{"compound": "Nb₂Sb₄O₁₁", "space_group": "P1̄", "method": "r²SCAN", "crystal density [g/cm3]": 5.56, "formation energy ΔEcp relative to the most competing phases [meV/atom]": 42, "energy of cohesion [eV per atom]": 5.19}
{"compound": "Au₄Ag₄Ba₃", "space_group": "Immm", "system": "(114) face", "method": "r²SCAN", "remark": "on (114), next to Ag, Au and Ba", "energy barrier for H₂ dissociation from the molecularly adsorbed state (r²SCAN) [eV]": 0.48, "kinetic barrier to dissociative adsorption of H₂ gas with the r2SCAN meta-GGA [eV]": 0.414, "EFS(H₂ dissociation, adjacent fragments, r²SCAN) [eV]": -0.06, "r2SCAN transition-state energy for H₂ dissociation [eV]": 0.41}
{"compound": "Zr4CuN2", "space_group": "Cmcm", "system": "interstitial S", "method": "r²SCAN", "net spin moment change of the simulation cell after inserting one sulfur atom [μB]": 0.00}
{"compound": "Ga₁₆Ge₈TeS₇", "space_group": "I4̄", "method": "r2SCANh", "E_f [eV per atom]": -0.37}